First-principles data

According to HSE06 hybrid DFT, the neutral Zn vacancy (14-fold site) in YCo2Zn10 (C2/m) (26-atom cell, from the pure elements) (remark: doubtful: it includes the strain energy of another functional's geometry) has a formation enthalpy of 1.09 eV.